Calculated properties

When octafluorocyclobutane adsorbed on hydroxylated bixbyite Y2O3(111), with 3.1 bridging OH per nm² (non-dissociative adsorption, θ = 0.52 nm⁻²) is calculated with r²SCAN+rVV10, the E_def(surface) is 0.01 eV, the adsorbate contribution to the deformation energy is 0.03 eV, the adsorbate-surface interaction energy E_int at the adsorbed geometry is -0.63 eV and the nonlocal correlation contribution to the adsorption energy (dispersion) is -0.33 eV.

We ran harmonic transition-state theory on rev-vdW-DF2 on the decomposition of surface-bound HCHO to surface-bound HCO and H on Mo(110) with 8.9 coadsorbed Cl atoms per nm² (surface cell area 1.12 nm²) (remark: this method missed its lab check on clean surfaces' barriers; the layer rearranges into a higher form than its reference, and a lower one may exist; any barrier to entering the layer is left out) and found that its log10 of the reactive uptake coefficient at 300 °C, excluding site blocking by the layer is -3.3.

When an ordered monolayer of the alcohol C4H10O (R-OH → RO* + H*, R = butyl, H* on a surface anion) on clean (110) facet of RuO₂ (2-molecule cell, 5.1 molecules/nm²) is calculated with rev-vdW-DF2 (remark: r2SCAN+rVV10's magnetism here may be an artefact; protons moved, so the layer isn't quite the equation's product; without spin, though the layer may be magnetic), the number of gauche dihedrals in the tail chains is 0 per cell, the number of adsorbate–surface bonds averaged over the molecules is 1 per molecule and the average length of the bonds between the molecule's oxygen and surface ruthenium is 2.09 Å.

We ran HSE on Ga-site Li next to O-site N (Li_Ga–N_O) in β-gallium(III) oxide in #12 (charge +1, spin 1, on the Ga site with 4 O at a mean 1.84 Å and the O site with 3 Ga at a mean 1.91 Å, about C1 symmetry, nucleus: Ga with 5 O at 1.92 to 2.04 Å and 1 N at 2.20 Å, 2.2 Å from the atom with the most spin) and found that its Voronoi atomic spin population ρ is 0.035 electrons, its s-orbital spin population in the atom's PAW sphere is 0.005 electrons, its PAW-sphere p spin population of the atom is 0.014 electrons and its atomic d spin population ρ_d (PAW sphere) is 0.015 electrons.

When adsorbed SiH₂Cl₂ → adsorbed SiH₂Cl + adsorbed Cl on Ni/Si-terminated NiSi(111) bearing 1.3 iPr-amd ligands per nm² (1.54 nm² cell, iPr-amd: N,N'-diisopropylacetamidinate) is calculated with RPBE//rev-vdW-DF2, the reverse reaction barrier with respect to separately adsorbed products is 1.72 eV and the E_TS − E(gas-phase reactant) is 1.23 eV.

When the gas-phase reaction WCl5 + SiH3OH → W(OSiH3)Cl4 + HCl (second reactant: a molecular model of a lone silanol, in its smallest model; surface modeled: silica) is calculated with ωB97M-V//ωB97X-D3(BJ) (remark: not checked against measurements; strong spin-orbit coupling is left out), the enthalpy of activation at 298 K (doublet pathway, from separated reactants) is -7.8 kJ mol⁻¹.

We ran LC-ωPBE-D3(BJ)/SMD//B3LYP-D4 on the Ga(OH)₂(H₂O)-PH₂ + H₂O₂ reaction in water (Ga–P bond oxidation, cluster model of GaP) (without extra explicit H₂O, c(etchant) = 1 mol/L, stepwise oxidation route) (remark: this method missed its lab check; includes the metal's uptake of water; the metal may hold too few waters) and found that its G(reactant complex) − G(separated reactants) at 25 °C is 8.9 kJ mol⁻¹, its Gibbs energy of the first transition state relative to the separated reactants (Ga-O forms, Ga-O breaks and H transfer, 25 °C) is 67.3 kJ/mol, its G_rel of the 1st intermediate (intact bond, new metal-bound group other than H2O, T = 25 °C, referenced to separated reactants) is 13.6 kJ mol⁻¹, its ΔG‡ of TS2 (3 H transfers) measured from the separated reactants at 25 °C is 80.2 kJ mol⁻¹, its ΔG of the second intermediate vs. separated reactants (bond intact, new ligand other than H2O on the metal, 25 °C) is 17.8 kJ mol⁻¹ and its Gibbs free energy of TS3 relative to separated reactants, P-O formation with Ga-P and O-O cleavage and H transfer, at 25 °C is 117.0 kJ mol⁻¹.

We ran HSE06 on r²SCAN geometries on an O atom (bonded to 1 In, 1 Ga and 1 Zn; 2.79 Å from the defect) at an O vacancy holding one H (charge +1; as H on metal; the missing O was bonded to 3 In; nearest metals In at 2.0 Å, In at 2.1 Å, In at 2.4 Å, Ga at 3.1 Å and Zn at 3.3 Å) in amorphous 2:3:1 indium-gallium-zinc oxide (remark: such values missed their lab check; a learned potential made the glass) and found that its oxygen-17 quadrupolar coupling C_Q is 5.56 MHz.

We ran HSE on Ga substituting for Al near the a-Al₂O₃/a-In₃GaZn₂O₈ interface (layer: amorphous Al₂O₃, distance from interface 2: 2.3 Å, bonded atoms: 4 O) (remark: one site in one model) and found that its total spin moment in charge state 0 is 0.00 μB, its nearest-neighbour distance of the Ga atom (Ga–O), q = 0 is 1.792 Å and its net atomic charge on the Ga atom from IAO population analysis, charge state 0 is 1.13 e.

When Zr-site Mg next to the O vacancy (Mg_Zr–V_O) in monoclinic zirconium dioxide (+1 charge state, spin-1/2, at the O site with 3 Zr neighbors at an average distance of 2.09 Å, near-C1 symmetry) is calculated with PBEsol on HSE06 geometries (remark: this charge is never the stable one), the integrated spin density summed over all Mg sites is 0.00 electrons, the integrated spin density summed over all O sites is 1.03 electrons and the integrated spin density summed over all Zr sites is -0.03 electrons.

We ran PBEsol on r²SCAN geometries on the recoil ejection of SiCl from the surface of (100)-oriented Si slab with a 2×1 reconstruction and every dimer atom singly terminated by Cl (whole-group recoil of SiCl (3 Si-Si bonds to the surface, Si depth 1.94 Å below the highest atom), polar angle 50° from the outward normal, random unblocked azimuth, 1.18 nm² cell, 0 K) (remark: the same calculation in r2SCAN missed its lab check on differences between elements' cohesive energies) and found that its unrelaxed removal energy of neutral SiCl (all atoms fixed) is 6.16 eV.

We ran r²SCAN+rVV10 on the reaction Ge-Se + HCl → Ge-Cl + H-Se of one molecule with one Ge-Se bond in a-GeSe₂ (prior to exposure to the molecule, single site chosen for low TS energy: bond length 2.5 Å, attacked Ge bound to 3 Se, leaving Se bound to 2 Ge at 93° to the bond) (remark: a learned potential made the glass) and found that its Bader effective charge of the Ge being attacked is 0.70 e and its net Bader charge on the departing Se is -0.56 e.

When the band of the Si-O stretch of O bonded to Hf and Si (one mode per cell) at the reacting site after the step O-H* + SiMe3Cl → O-SiMe3* + HCl on HfO₂(1̄11) (monoclinic, hydroxylated, terminal OH 2.3/nm², bridging OH 2.3/nm²) (cell area 1.3 nm²) is calculated with GGA-PBEsol (remark: such values missed their lab check in r2SCAN+rVV10; the product may have lower forms), the harmonic normal-mode frequency is 925 cm-1.

When an ordered monolayer of the carboxylic acid C12H25NO2 (R-COOH → RCOO* + ½ H2, R = 11-aminoundecyl) on bare Pt(111) substrate (1-molecule cell, 3.75 molecules/nm²) is calculated with BEEF-vdW on rev-vdW-DF2 geometries (remark: not checked against measurements), the monolayer formation energy per molecule from the uncoated substrate and the vapor (negative values favorable) is -0.77 eV and the work function Φ of the uncoated substrate is 5.92 eV.

When the reaction In-O + H2S → In-SH + H-O of one molecule with one In-O bond in amorphous InGaZnO4 (at one 2.12 Å bond picked as typical, with the attacked In bonded to 5 O, and the leaving O to 4 In at angles of 90°, 99° and 117° to the bond) is calculated with PBE0-D3(BJ) on r²SCAN+rVV10 geometries (remark: a learned potential made the glass; the attacked bond doesn't fully break), the calculated gamma-point energy gap of the simulation cell at the TS geometry is 2.88 eV and the calculated Γ-point electronic gap of the cell in the reaction's final state is 2.76 eV.

When the reaction SiCl3N(CH3)2* → SiCl2N(CH3)2* + Cl* on TiSi(210) is calculated with non-spin-polarized r²SCAN+rVV10//rev-vdW-DF2 in VASP (remark: the same calculation in rev-vdW-DF2 missed its lab check; these minima needn't be the lowest), the intrinsic reverse barrier from the local minimum adjoining the transition state on the product side is 1.302 eV.

We ran LAK ΔSCF on r²SCAN geometries on an O atom (neighbours Zn at 1.91 Å (which has 4 O), Ga at 1.94 Å (5 O), Ga at 1.97 Å (5 O), Zn at 2.25 Å (5 O)) in amorphous 2:1:2 indium-gallium-zinc oxide (sample 6, generated by quenching, no defect introduced) (remark: not checked against measurements; a learned potential made the glass) and found that its O 1s core-level shift (CLS) from the mean O binding energy in the pristine film is -0.29 eV.

When (B + F)-doped rutile TiO₂ (16-f.u. cell, 1 Ti replaced with B, 1 O replaced with F) (lowest-energy configuration found, relaxed to zero stress, space group P1, parent rutile axes with a ≤ b) is calculated with r²SCAN+rVV10 (remark: not checked against measurements; the rutile cell can't hold a distortion that may lower it; the cell is polar, so this may be a frozen ferroelectric's response; undoped rutile TiO2 comes out much too soft; includes local shifts around the defects), the ionic polarisation (point-charge model, formal valences) is 16.2 μC/cm².

When the transition state of the gas-phase protolysis Mo(CH2CHCH2)Cp(CO)2 + CH3CH(CH3)OH → Mo(CH3CH(CH3)O)Cp(CO)2 + CH3CHCH2 (on the singlet surface) is calculated with ωB97X-D3(BJ), the imaginary-mode wavenumber (magnitude) is 1290 cm-1 and the q_Hirshfeld (first reactant fragment) is 0.04 e.

When the gas-phase dissociation SeMe(NEt2) → SeMe + NEt2 is calculated with B2GP-PLYP-D3(BJ)//ωB97X-D3(BJ) (remark: not checked against measurements), the bond dissociation energy at 0 K is 1.99 eV.

When an In atom (bonded to 5 O; 3.80 Å from the defect) at an O vacancy holding one H (charge -1; as H on metal; the missing O was bonded to 2 In and 1 Ga; nearest metals In at 2.0 Å, In at 2.1 Å, Ga at 2.1 Å, Zn at 2.7 Å and Zn at 3.2 Å) in amorphous 2:1:1 indium-gallium-zinc oxide is calculated with r²SCAN (remark: such values missed their lab check, which had only other elements; a learned potential made the glass; it may ionize in a larger cell; metals trap two of the electrons, and in HSE06 such forms are almost never as stable as charge +1; the sign means little, as η is near 1), the ¹¹⁵In quadrupole coupling C_Q (eQV_zz/h) is -300 MHz and the quadrupolar asymmetry parameter η_Q is 0.90.

We ran HSE06 on r²SCAN geometries on an Ir atom inserted into amorphous MgAl₂O₄ (defect charge +1, E_F at mid-gap, mean over cells (lowest-energy site in each)) (remark: not checked against measurements; a learned potential made the glass) and found that its E_sol (ref. free Ir atom) is -2.94 eV.

We ran r²SCAN+rVV10 on an O atom (bonded to C and Hf, and to Cu of the surface; one of 2 alike) of intact adsorbed Hf(OtBu)4 on adsorbate-free Cu(111) (adsorbed at a surface density of 0.67 × 10¹⁴ per cm²) and found that its interatomic distance between bonded O and C atoms is 1.45 Å, its interatomic distance between bonded O and Hf atoms is 2.11 Å, its oxygen–copper bond distance to the surface is 2.05 Å and its height above the topmost non-hydrogen atom of the adsorbate-free surface is 2.3 Å.

When Ta on Si's site in zinc-blende SiGe in F-43m (an ordered alloy, charge 0, spin 1/2, about D2d symmetry, nucleus: Si with 4 Ge at 2.40 Å, 3.95 Å from the atom with the most spin, mean of 4 alike) is calculated with HSE, the Voronoi atomic spin population ρ is -0.001 electrons and the PAW-sphere p spin population of the atom is -0.001 electrons.

When the reaction Ru(C6H6)(chd)* → Ru(C6H6)* + chd* on Al-terminated RuAl(100) precovered with 22.3 Ru per nm² (1.61 nm² cell, chd: 1,3-cyclohexadiene) is calculated with r²SCAN+rVV10//rev-vdW-DF2 (remark: the same calculation in rev-vdW-DF2 missed its lab check on clean surfaces' barriers; the surface itself rearranges; may include the slab's own magnetism; an adsorbate's ring lies on the surface, and has nearly left its metal; it may split as it lands; the search may have missed a lower arrangement of the layer; no saddle, and the path may rise further), the top of the proposed energy profile, referenced to the adsorbed reactant is 1.74 eV.

We ran HSE on Si_C near the nitrided SiO₂/4H-SiC(112̄0) interface (on the 4H-SiC side, 6.8 Å from interface 2, site with 4 Si nearest neighbors) (remark: one site in one model) and found that its total spin moment in charge state 0 is 0.00 μB, its shortest interatomic distance from the Si atom to a bonded neighbor, Si, charge state 0 is 2.149 Å and its net atomic charge on the Si atom from IAO population analysis, charge state 0 is -0.26 e.

We ran RPBE on In migration along the Σ5 (210)[001] symmetric tilt grain boundary in fcc Rh (remark: the same calculation in r2SCAN missed its lab check) and found that its sum of migration energy along [001] and any defect formation energy is 2.11 eV, its sum of migration energy along [12̄0] and any defect formation energy is 2.35 eV, its activation energy difference relative to bulk diffusion, along the easiest direction is -1.06 eV and its activation energy in the easiest direction minus the bulk value, plus the segregation energy is -1.81 eV.

When wurtzite-type ZnS with calcium substituted on 41.7% of the cation sites (zero external stress, random alloy modelled by one Zn₂₈Ca₂₀S₄₈ SQS) is calculated with r²SCAN+rVV10 (remark: not checked against measurements), the clamped static relative permittivity perpendicular to the c axis is 9.31, the ε_zz (static, z ∥ c) at constant strain is 11.51, the high-frequency dielectric constant perpendicular to the c axis is 4.71 and the ε_∞,∥ is 4.84.

We ran DD-r²SCAN on O-site C next to Hf-site W (C_O–W_Hf) in ordered Hf₀.₅Zr₀.₅O₂ in #7 (atomically ordered alloy, global-minimum geometry for each charge state q) (remark: not checked against measurements) and found that its relaxation volume in charge state 0 is -0.3 Å^3, its dE_f/dε for biaxial strain in the (001) plane, tension positive, q = 0 is -2 meV/% and its slope of defect formation energy vs. axial tensile strain, uniaxial stress in the [100] direction, q = 0 is -8 meV/%.

We ran r²SCAN on an O atom (neighbours Zn at 1.94 Å (which has 3 O), Zn at 1.97 Å (4 O), Zn at 2.04 Å (4 O), In at 2.14 Å (5 O); 2.63 Å from the defect) at interstitial H (charge -1; as H on metal; nearest metals Zn at 1.6 Å, Zn at 1.6 Å, Zn at 2.6 Å, Zn at 2.7 Å and Zn at 2.9 Å) in amorphous InZnO_x (In/Zn = 1/5) (remark: such values missed their lab check; a learned potential made the glass; the structure isn't a minimum in HSE06; usually not the lowest form at this charge; includes a lasting rearrangement of the glass) and found that its oxygen-17 quadrupolar coupling C_Q is -1.90 MHz and its quadrupolar asymmetry parameter η_Q is 0.53.

We ran transition-state theory on RPBE with PBEsol's prefactor on a single Ru adatom at an A step (with a square microfacet), with Ni in every third site of its edge, of Ru(0001) (remark: the same calculation in r2SCAN+rVV10 missed its lab check on barriers; functionals disagree on its spin; the added element's arrangement is assumed; the prefactor is assumed, and may be tenfold off) and found that its exchange rate per path for step descent at 25 °C is 1400 s⁻¹, its exchange rate per path for step descent at 100 °C is 110000 s⁻¹, its exchange rate per path for step descent at 250 °C is 1.6e+07 s⁻¹ and its exchange rate per path for step descent at 400 °C is 2.5e+08 s⁻¹.

When SiMe3Cl adsorbed on GaN(10-10), with one F on each top Ga and one H on each top N (coverage 1.01 per nm², reacted: split into SiC3H9F (with F from the surface, unbound) and Cl (on Ga), 1 Si-Cl bond opened) is calculated with ωB97M-V//r²SCAN+rVV10 (remark: not checked against measurements; other products may be lower), the energy of reactive adsorption from the gas phase, negative for exothermic adsorption is -1.59 eV.